formula; system; method; remark; CBM depth below vacuum [eV]
Sb2SeTe2; sheet; PBE+D3; doubtful; 4.56
BiSbSe3; ultrathin sheet, bilayer, 180° twist, Se on top of Bi; PBE+D3(BJ); doubtful; 5.02
InGaS2; ultrathin sheet, bilayer, 0° twist, S at the hollow site; SCAN; doubtful; 4.14
MoTe2; sheet, two layers, turned 180°, Te over Te; rev-vdW-DF2; -; 4.01